Calculated properties

DFT (PBEsol) run on SnPbGe2 [P-4m2] finished: formation energy = 0.16 eV per atom
WC run on InAl3Sb2As2 [R3m] finished: cell volume per atom = 27.8 Å³/atom
DFT (PBEsol) run on AgAl3As2Te2 [P-4m2] (remark: doubtful) finished: ⟨ε∞⟩ = 9.756, κl,avg (300 K) = 3.544 W/m·K, lattice thermal conductivity κL along c at 300 K = 1.542 W/m·K, isotopically pure lattice thermal conductivity κ_pure at 300 K, averaged over x, y and z = 3.573 W/m·K, mean long-wavelength refractive index = 3.123
SevenNet-0 (machine-learned potential) run on BaAu2Sn [R-3m] finished: Voigt–Reuss–Hill shear modulus = 15.23 GPa, E_VRH = 41.65 GPa, C11 = 77.08 GPa, C12 = 48.18 GPa, C13 = 41.58 GPa, C33 = 61.77 GPa
SevenNet-l3i5 (machine-learned potential) run on Cs5AuO2S [P4/mmm] finished: Voigt–Reuss–Hill shear modulus = 6.12 GPa, E_VRH = 16.63 GPa, C11 = 30.94 GPa, C12 = 7.55 GPa, C13 = 13.53 GPa, C33 = 56.51 GPa
TPSS run on Ba2Zn [I4/mmm] finished: cell volume per atom = 42.3 Å³/atom
DFT (r2SCAN) run on Sc2InAlN4 [R-3m] finished: cell volume per atom = 11.0 Å³/atom
TASK run on RuAl3 [P4_2/mnm] finished: calculated VBM–CBM gap = 0.32 eV